DFT results

compound  space group  system  method  remark  surface energy [J/m²]
defect chalcopyrite HgGa$_{2}$Te$_{4}$  -  (103) facet  r²SCAN+rVV10  -  0.48
LiCa$_{3}$RuO$_{6}$  R$\bar{3}$c, #167  (01$\bar{1}$2) facet  DFT (r2SCAN)  -  1.18
ordered Mg$_{0.5}$Cd$_{0.5}$Te$_{0.75}$Se$_{0.25}$  P$\bar{4}$m2, #115  (001) facet  r²SCAN+rVV10  -  0.47
Zn2TiO4  P4322  (001) surface  r²SCAN+rVV10  -  1.28
Zr2NiGe2  C2/m  (001) surface, no spin  DFT (LDA)  -  2.02
Hf$_{2}$ZrC$_{2}$  R$\bar{3}$m, #166  (0001) facet  DFT (r2SCAN)  -  1.83
Nb$_{15}$CoB$_{16}$  Cmm2, #35  (112) facet  DFT (r2SCAN)  -  3.32
Pt$_{2}$Cd  Fd$\bar{3}$m, #227  (211) facet  r²SCAN+rVV10  -  1.51
La$_{3}$SiO$_{2}$N$_{3}$  Fmm2, #42  (001) facet  DFT (r2SCAN)  may be polar  1.41
Y$_{2}$CTe  R$\bar{3}$m, #166  (10$\bar{1}$4) facet  DFT (r2SCAN)  -  0.60
Sr$_{2}$Ni$_{9}$Sn  Cmmm, #65  (001) facet  DFT (r2SCAN)  -  1.46
MgGeO3  R3c  (11-20) surface  DFT (r2SCAN)  -  1.52